Task: estimate the LAK on r²SCAN geometries result for a Zn atom (bonded to 4 O; 3.95 Å from the defect) at interstitial H (charge +1; as a hydroxyl; nearest metals Zn at 2.3 Å, In at 2.4 Å, Ga at 2.6 Å, In at 2.6 Å and Ga at 2.8 Å) in a-InGaZnO (In:Ga:Zn = 1:2:1) (remark: such values missed their lab check; a learned potential made the glass).
Answer: zinc-67 quadrupolar coupling C_Q 14.7 MHz

Q: What does r²SCAN+rVV10 give for the reaction Ga-O-H* + SiH(NMe2)3 → Ga-O-SiH(NMe2)2* + HNMe2 (next cycle's ligand exchange; following O-H* + GaMe3 → O-GaMe2* + CH4 and then O-GaMe2* + H2O → O-GaMe(OH)* + CH4 and then O-GaMe(OH)* + H2O → O-Ga(OH)2* + CH4; the grafted Ga is bonded to one O and one OH of the surface) on (101)-oriented alpha-cristobalite SiO$_2$ with a silanol number of 4.9 OH/nm2 (all single silanols) (1.63 nm² supercell) (remark: the starting surface has a lower form)?
A: The calculated HOMO–LUMO gap of the thin slab before reaction (including surface states) is 6.05 eV, the calculated band gap of the thin slab at the transition state (surface states included) is 5.27 eV and the calculated HOMO–LUMO gap of the thin slab after reaction (including surface states, any gaseous by-product removed) is 4.54 eV.

Q: What does G0W0@ωB97X-D3(BJ)//ωB97X-D3(BJ) give for gaseous Ga(NHMe)3 (name: tris(methylamido)gallium) (remark: not checked against measurements)?
A: The E$_B$ of occupied level 8 (numbered from the HOMO, degenerate levels grouped) is 16.0 eV, the E$_B$ of occupied level 9 (numbered from the HOMO, degenerate levels grouped) is 16.5 eV, the E$_B$ of occupied level 10 (numbered from the HOMO, degenerate levels grouped) is 21.4 eV, the E$_B$ of occupied level 11 (numbered from the HOMO, degenerate levels grouped) is 25.2 eV, the E$_B$ of occupied level 12 (numbered from the HOMO, degenerate levels grouped) is 25.4 eV and the E$_B$ of occupied level 13 (numbered from the HOMO, degenerate levels grouped) is 26.8 eV.

Task: estimate the DFT (r2SCAN) result for a Ga atom (neighbours O at 1.85, 1.87, 1.87 and 1.90 Å; nearest metal Ga at 2.97 Å; 2.41 Å from the defect) at interstitial H (charge +1; as a hydroxyl; nearest metals Ga at 2.4 Å, Ga at 2.7 Å, Ga at 3.1 Å, Ga at 3.3 Å and Ga at 3.3 Å) in Ga$_2$O$_3$ with an amorphous structure (remark: not checked against measurements; a learned potential made the glass; without the cell's charged background, about 0.2 eV higher per unit of positive charge; with the core hole its sign may differ).
Answer: initial-state ΔBE(Ga 1s) vs. the Ga mean in the defect-free film 0.65 eV and change in the atom's initial-state Ga 1s binding energy on introducing the defect 0.24 eV

Q: What does hybrid DFT (HSE06) give for the point defect Cl$_{\mathrm{Te}}$ in zinc telluride (ZnTe) (No. 216) (total spin moment of 1 μB in the 0 charge state and 0 μB in the -1 charge state) (remark: one charge is never the lowest (negative U); from an extrapolated curve; such values missed their lab check)?
A: The Franck–Condon shift d$_{FC}$ in charge state -1, from the geometry of charge state 0 is 1.66 eV.

Task: estimate the DFT (r2SCAN) result for an added Mg atom in TiSi2 (Cmcm) (having taken the site of one Si, which it pushed off).
Answer: atomic magnetic moment of magnesium 0 μ_B, defect relaxation volume 25.5 Å³, d$_{min}$(Mg-Si) 2.42 Å and d$_{min}$(Mg-Ti) 2.59 Å

Task: estimate the DFT (PBEsol) result for the band of the symmetric C-H stretch of CH3 bonded to In (one mode per cell) at the reacting site after the step InMe3 → InMe2* + Me* on bare molybdenum (110) substrate (cell area 1.1 nm²) (remark: not checked against measurements; the product may have lower forms).
Answer: IR band intensity per simulation cell (electric field along the surface normal) 5.4 km/mol

Q: What does r²SCAN molecular dynamics give for the recoil ejection of H from the surface of amorphous Si2N2O with 1.7 NH2, 3.4 OH and 3.4 NH per nm² (kick along the outward normal to the H atom, which has 1 H-N bond to the surface and is outermost, 1.18 nm² cell at 0 K, one trajectory after a recoil of 5.65 eV) (remark: a learned potential made the glass)?
A: The ΔE$_{pot}$ at 1.74 fs is 1.83 eV, the ΔE$_{pot}$ at 4.13 fs is 4.05 eV, the ΔE$_{pot}$ at 8.95 fs is 4.96 eV, the ΔE$_{pot}$ at 16.71 fs is 5.17 eV, the ΔE$_{pot}$ at 24.72 fs is 5.12 eV and the ΔE$_{pot}$ at 31.74 fs is 5.05 eV.

Task: estimate the r²SCAN-D4/SMD//B3LYP-D4 result for Si-Si bond cleavage in Si(OH)$_3$-SiH(SiH$_3$)$_2$ (a cluster model of silicon) by F⁻ in aqueous solution (1 M etchant, 3 more waters treated explicitly, associative channel) (remark: this method missed its lab check).
Answer: ΔG of the product complex vs. separated reactants (25 °C) -73.1 kJ mol⁻¹

Q: What does LAK on r²SCAN geometries give for an O atom (bonded to 1 Ga and 2 Zn; 3.59 Å from the defect) at an O vacancy holding one H (charge -1; as H on metal; the missing O was bonded to 1 Ga and 3 Zn; nearest metals Ga at 1.8 Å, Zn at 2.0 Å, Zn at 2.0 Å, Zn at 2.6 Å and In at 3.3 Å) in amorphous In-Ga-Zn oxide (In:Ga:Zn = 1:3:6) (remark: such values missed their lab check; a learned potential made the glass; it may ionize in a larger cell; metals trap two of the electrons, and in HSE06 such forms are almost never as stable as charge +1)?
A: The nuclear quadrupole coupling constant C_Q of ¹⁷O is 5.10 MHz.

Task: estimate the DD-PBE0 on HSE06 geometries result for the point defect Mo$_{\mathrm{Ge}}$ in diamond-cubic germanium (No. 227) (at the measured lattice, charge 0, spin 1, about Td symmetry, nucleus: Ge with 3 Ge at 2.45 Å and 1 Mo at 2.49 Å, 2.49 Å from the atom with the most spin, mean of 4 alike).
Answer: atomic spin population (Voronoi partitioning) 0.000 electrons

Task: estimate the DFT (r2SCAN) result for the Va$_{\mathrm{Al}}$–N$_{\mathrm{i}}$ complex in Pt$_2$Al$_3$ (No. 164) (empty 1a site of the Al sublattice) (remark: not checked against measurements; a lower pair with a displaced host atom isn't counted; only metastable, as the same atoms are lower as a pair).
Answer: E$_f$ − E$_f$,min for N sites, Pt-rich limit bounded by zero native defect formation energy 0.81 eV, E$_f$ − E$_f$,min for N sites, Al-rich limit bounded by zero native defect formation energy 4.54 eV and formation energy relative to the most stable N site, at the midpoint of the chemical potential range 2.38 eV